First-principles data

crystal, symmetry, method, bulk modulus [GPa], experiment
Cl3CsRb2, "P-3m1, trigonal", PET-OMAD-S (machine-learned potential), 19, -
hcp Ag, P63/mmc, GGA-PBEsol, 117, Ag (Fm-3m): bulk modulus 101 GPa